Calculated properties

According to DFT-r2SCAN, intermetallic Ni2Pd9Cu (space group No. 123) has a first-neighbor distance r(Ni–Pd) of 2.70 angstrom, a smallest palladium–palladium separation d_min of 2.71 angstrom and a first-neighbor distance r(Pd–Cu) of 2.72 angstrom.

According to r²SCAN+rVV10, BiSb2Te4 (space group R-3m) has a resistivity–mean free path product along the worst axis of 28.8 ×10⁻¹⁶ Ω m².

At the r²SCAN+rVV10 shifted to the HSE06 gap level, KCuS (potassium copper sulfide) (space group No. 62) shows a refractive index na at 589 nm of 1.86, a refractive index along the b axis at 589 nm of 2.35 and a RI at 589 nm (along c) of 1.95.

According to DFT-r2SCAN, In2O(PO4) (space group No. 2) has a ratio of bulk modulus to shear modulus of 1.89, a vl of 5.45 km/s, a shear sound velocity of 3.04 km/s, an average sound velocity of 3.38 km/s, a Debye temperature θD of 433 K and a κL,min of 1.2 W/m·K.